DFT results

Within r2SCAN meta-GGA, ThOF2 (P21/m, no. 11) is found to have a ΔE_f of -4.31 eV atom⁻¹. Measurements on ThOF2 (phase not stated) find a formation enthalpy of -401 kcal/mol (298 K).
Al(CO3)(OH)·H2O (Pc) was studied in HSE06 hybrid DFT, where its ΔE_f equals -1.66 eV atom⁻¹.
SnMnTe5 (I-4, no. 82) was studied in r2SCAN+rVV10, where its ΔE_f equals -0.20 eV atom⁻¹.
Pt2Ni2VNb (P4/mmm, no. 123) (NSP calculation) was studied in r2SCAN meta-GGA, where its ΔE_f equals -0.42 eV atom⁻¹.
Ga2FeS4 (I-42m, no. 121) was studied in r2SCAN+rVV10, where its ΔE_f equals -0.75 eV atom⁻¹.
Within r2SCAN+U, NiCs4O2Br3 (P-1, no. 2) is found to have a ΔE_f of -1.70 eV atom⁻¹.
Within HSEsol, AgCs2Cl4 (I4/mmm, no. 139) is found to have a ΔE_f of -1.43 eV atom⁻¹.
Within r2SCAN meta-GGA, YLiK2F6 (Fm-3m, no. 225) is found to have a ΔE_f of -3.59 eV atom⁻¹.